When C40 NbSi₂ is calculated with DFT (r2SCAN), the mean density of states in a window of roughly ±0.2 eV centred on EF is 0.351 states/eV per atom.
When CoZrP2 (P4/nmm) (+3% uniaxial strain along [001], other dimensions held) is calculated with DFT-PBE, the mean density of states in a window of roughly ±0.2 eV centred on EF is 0.633 states/eV per atom, the strain energy is 10.22 meV per atom and the axial stress under uniaxial loading (tensile positive) is 7.423 GPa.
When Mn6GaSn (P-6m2) is calculated with DFT (r2SCAN), the mean density of states in a window of roughly ±0.2 eV centred on EF is 0.825 states/eV per atom, the spin polarization around the Fermi energy is -18.54 % and the maximum local spin moment is 2.475 μ_B.
We ran LDA (VWN) on EuCd2As2 (P-3m1) (remark: doubtful) and found that its mean density of states in a window of roughly ±0.2 eV centred on EF is 0.195 states/eV per atom and its spin polarization around the Fermi energy is 81.99 %.